Within PET-OMAD-S (machine-learned potential), Nb$_{3}$Ir$_{2}$ in P4/mmm, no. 123 is found to have a K$_{0}$ of 221 GPa.

Within r2SCAN, LaIrRhPt$_{3}$ in Imma, no. 74 is found to have a K$_{0}$ of 203 GPa.

Sc$_{4}$Sb$_{2}$PSe in P4/mmm, no. 123 (constrained to the Sc$_{4}$As$_{2}$PSe lattice) was studied in PBEsol, where its K$_{0}$ equals 131 GPa.

Mg3Be3Se5Te in P3m1 was studied in PBEsol, where its K$_{0}$ equals 56 GPa.

Co$_{2}$LiSi in Fm$\bar{3}$m, no. 225 was studied in r2SCAN, where its K$_{0}$ equals 192 GPa.

Within r2SCAN+D3(BJ), Ca$_{6}$SO$_{2}$I$_{6}$ in P$\bar{3}$1m, no. 162 is found to have a K$_{0}$ of 25 GPa.

Within HISS, NbIrCu$_{4}$ in F$\bar{4}$3m, no. 216 is found to have a K$_{0}$ of 220 GPa.

CrCo3 in Pmmm was studied in MACE-MPA-0 (machine-learned potential), where its K$_{0}$ equals 217 GPa.

Yb$_{2}$O$_{2}$Se in P$\bar{3}$m1, no. 164 (at 3 GPa) was studied in HSE06, where its K$_{0}$ equals 143 GPa.

Mn$_{5}$PtCo$_{6}$ in Cmmm, no. 65 was studied in MACE-MPA-0 (machine-learned potential), where its K$_{0}$ equals 173 GPa.

Within AM05, LiAg2SbSe4 in P-42m is found to have a K$_{0}$ of 11 GPa.

TiMnIrCu in P4$_{2}$/mmc, no. 131 was studied in PBEsol, where its K$_{0}$ equals 189 GPa.

Ru in Fm-3m was studied in PBEsol, where its K$_{0}$ equals 345 GPa. Measurements on Ru (hcp, P63/mmc) find a bulk modulus of 320.8 GPa.

Within PBEsol, Ta$_{6}$Pt$_{7}$ in R$\bar{3}$m, no. 166 is found to have a K$_{0}$ of 269 GPa.

Within PBEsol, Lu$_{4}$Pd$_{5}$In in P4/mmm, no. 123 is found to have a K$_{0}$ of 116 GPa.

Nb$_{2}$Rh$_{2}$AlSb in I$\bar{4}$2d, no. 122 was studied in PET-OMAD-S (machine-learned potential), where its K$_{0}$ equals 177 GPa.

Within rVV10, NbWMoSe$_{6}$ in P3m1, no. 156 (constrained to the NbWMoS$_{6}$ lattice) is found to have a K$_{0}$ of 109 GPa.

Within PBEsol, RbInBiH in P3m1, no. 156 is found to have a K$_{0}$ of 20 GPa.

Tl$_{4}$HClBr$_{2}$ in P2/m, no. 10 was studied in PBEsol, where its K$_{0}$ equals 20 GPa.

Within PBEsol, Cu$_{2}$Ge$_{3}$ in P6$_{3}$/mmc, no. 194 (constrained to the Au$_{2}$Ge$_{3}$ lattice) is found to have a K$_{0}$ of 31 GPa.

Within PET-OMat-S (machine-learned potential), Sr2Rh2Pd in Immm is found to have a K$_{0}$ of 72 GPa.

Sr2NiO3Br in P4/nmm was studied in PBEsol, where its K$_{0}$ equals 37 GPa.

BeCd$_{2}$SSe$_{2}$ in Cm, no. 8 was studied in HSE06, where its K$_{0}$ equals 61 GPa.

Cr6InP in Pm-3 was studied in HSEsol, where its K$_{0}$ equals 203 GPa.

NaZnPbSb in F$\bar{4}$3m, no. 216 was studied in PBEsol, where its K$_{0}$ equals 37 GPa.

SnSi$_{7}$ in P$\bar{4}$m2, no. 115 (constrained to the GeSi$_{7}$ lattice) was studied in PET-OMAD-S (machine-learned potential), where its K$_{0}$ equals 103 GPa.

ZrTiFe$_{2}$Ir$_{2}$Ga$_{2}$ in P$\bar{4}$m2, no. 115 was studied in MACE-MPA-0 (machine-learned potential), where its K$_{0}$ equals 176 GPa.

BaSr2O3 in C2/m was studied in rigid-ion Morse (force field), where its K$_{0}$ equals 68 GPa.

Co2AgPd in P21/m was studied in EAM (force field), where its K$_{0}$ equals 165 GPa.

Within PBEsol, Ac$_{2}$HfN$_{2}$S$_{2}$ in I4/mmm, no. 139 is found to have a K$_{0}$ of 117 GPa.

Ta$_{5}$VCoSb in Pmm2, no. 25 was studied in SevenNet-l3i5 (machine-learned potential), where its K$_{0}$ equals 192 GPa.

Ca$_{3}$Fe$_{2}$O$_{4}$Cl$_{2}$ in I4/mmm, no. 139 was studied in PET-OMat-S (machine-learned potential), where its K$_{0}$ equals 67 GPa.